MACE-MPA-0 (machine-learned potential) predicts that TiMoCo2Al4 [Pmm2] has a G_VRH of 52.58 GPa and a Young's modulus E in the Hill approximation of 141.1 GPa.
PBE predicts that Cd2Zn2S3Te [P3m1] (remark: doubtful) has a G_VRH of 14.59 GPa, a Young's modulus E in the Hill approximation of 39.97 GPa, a C11 of 66.35 GPa, a C12 of 45.38 GPa, a C13 of 34.06 GPa and a C33 of 102.1 GPa.